Computed values

PBEsol run on Cd3BeS2Se2 (R3m) finished: formation energy per atom = -0.6 eV atom⁻¹
LDA run on orthorhombic CaZn₃SeTeS₂ (Pmm2) finished: formation energy per atom = -0.9 eV atom⁻¹
PBEsol run on tetragonal intermetallic TiAg₅ (P4/mmm) finished: formation energy per atom = 0.0 eV atom⁻¹
PBEsol run on tetragonal intermetallic PtCu₂Al (P4/mmm) finished: formation energy per atom = -0.5 eV atom⁻¹
r2SCAN run on orthorhombic CsTlTiCl₅Br (Imm2) finished: formation energy per atom = -1.8 eV atom⁻¹
SOGGA run on trigonal NbMoSSe₃ (P3m1) (remark: doubtful: it includes the strain energy of another functional's geometry) finished: formation energy per atom = -0.9 eV atom⁻¹
LDA run on Na3BrF2 (P-3m1) finished: formation energy per atom = -2.5 eV atom⁻¹
AM05 run on tetragonal V₄GaGe (vanadium gallium germanide) (P4/mmm) finished: formation energy per atom = -0.3 eV atom⁻¹
r2SCAN+D3(BJ)+SOC run on AuHg2GaS4 (I-42m) finished: formation energy per atom = -0.4 eV atom⁻¹
RPA@r2SCAN run on hexagonal intermetallic PdRh₃ (P6̄m2) finished: formation energy per atom = 0.1 eV atom⁻¹
LDA run on orthorhombic Zr₃NiN (zirconium nickel nitride) (Cmcm) (remark: doubtful: it includes the strain energy of another functional's geometry) finished: formation energy per atom = -1.2 eV atom⁻¹
rev-vdW-DF2 run on orthorhombic BaSrCu₂Sb₂ (barium strontium copper antimonide) (Imm2) (remark: doubtful: it includes the strain energy of another functional's geometry) finished: formation energy per atom = -0.7 eV atom⁻¹
PET-MAD-S 1.6 (machine-learned potential) run on tetragonal rubidium tetrachlorozincate (I4/mmm) finished: formation energy per atom = -1.9 eV atom⁻¹
LDA run on tetragonal Pb₄ZnTeSe₄ (I4/m) (remark: doubtful: it includes the strain energy of another functional's geometry) finished: formation energy per atom = -0.4 eV atom⁻¹
r2SCAN run on rhombohedral Cd₃Sb₂S₄Te₂ (R3̄m) (remark: doubtful: it includes the strain energy of another functional's geometry) finished: formation energy per atom = -0.5 eV atom⁻¹
r2SCAN+D3(BJ) run on rhombohedral Mg₃ZnSn₂O₈ (magnesium zinc tin oxide) (R3̄m) (remark: doubtful: it includes the strain energy of another functional's geometry) finished: formation energy per atom = -2.3 eV atom⁻¹
PBEsol run on tetragonal YScCu₂O₂S₂ (P4mm) finished: formation energy per atom = -2.0 eV atom⁻¹
MACE-MPA-0 (machine-learned potential) run on NbNi3Si4 (R3) finished: formation energy per atom = -0.4 eV atom⁻¹
HSE06 run on orthorhombic chromium disilicide (Fddd) finished: formation energy per atom = 0.0 eV atom⁻¹; vs lab value: CrSi2 (P6222): formation enthalpy -23.1 kcal/mol (298 K)
PET-OMat-S (machine-learned potential) run on monoclinic SrCa₂TeSe₂ (Cm) finished: formation energy per atom = -1.9 eV atom⁻¹
PBEsol run on hexagonal Mo₆RuAlC₄ (molybdenum ruthenium aluminum carbide) (P6̄m2) finished: formation energy per atom = 0.0 eV atom⁻¹
r2SCAN run on tetragonal intermetallic RuRh (I4₁/amd) finished: formation energy per atom = 0.1 eV atom⁻¹
optB88-vdW run on monoclinic strontium carbonate (C2/m) (remark: doubtful: it includes the strain energy of another functional's geometry) finished: formation energy per atom = -2.6 eV atom⁻¹; vs lab value: SrCO3 (Pnma): formation enthalpy -1235 kJ/mol
AM05 run on hexagonal TaVB₄ (tantalum vanadium boride) (P6/mmm) (remark: doubtful: it includes the strain energy of another functional's geometry) finished: formation energy per atom = -0.8 eV atom⁻¹